Q: What does r2SCAN+rVV10 give for the etch step *Ti + *OH + HCl(g) → *Ti-Cl + H2O(g) (HCl turning OH into H2O, with its Cl going to Ti; once the site has reacted with 1 HCl) on clean TiO2-terminated (001) surface of tetragonal SrTiO3 (1.21 nm² surface cell)?
A: The ΔE_ZPE for the barrier measured from the adsorbed state is 0.01 eV, the zero-point correction to the apparent activation barrier, measured from the separated reactants is 0.04 eV, the zero-point energy correction to the pre-reaction adsorption energy is 0.02 eV and the zero-point energy correction to the reaction energy, from separated reactants to separated products is 0.04 eV.